[r2SCAN+rVV10] hydroxylated w-ZnO(0001) with a bridging OH coverage of 5.6 nm⁻², surface Zn atom (bonded to 3 O, and to N of the adsorbate; 1.1 Å below the adsorbate-free surface's top heavy atom; one of 2 alike) beside intact adsorbed Hf(NMe2)4, adsorbate coverage of 0.92 per nm² (remark: the slab has an unscreened polarization field; a bond of the surface opens): shortest Zn-O bond distance = 1.99 Å, distance from Zn to its farthest bonded O neighbor = 2.03 Å, bond length between surface Zn and adsorbate N = 2.07 Å